According to r²SCAN with semicore states, the 24 Ga atoms in InGaZnO4 in a low-density amorphous state at 5.53 g/cm³ (quenched sample no. 8, free of defects) (remark: such values missed their lab check; a learned potential made the glass) has a mean abs(C_Q) of Ga-71 over all sites of 17.6 MHz, a magnitude of the ⁷¹Ga quadrupole coupling constant C_Q averaged over the 20 atoms with 4 O nearest neighbors of 17.4 MHz and a magnitude of the ⁷¹Ga quadrupole coupling constant C_Q averaged over the 4 atoms with 5 O nearest neighbors of 18.3 MHz.